ordered Hf0.5Zr0.5TaS4 (P422, No. 89) by DFT (PBEsol) (remark: doubtful: the average over energy may be far from the value at the Fermi level itself, and can even change the other way) => density of electronic states g(E) within roughly 0.4 eV on either side of the Fermi level 0.568 states/eV per atom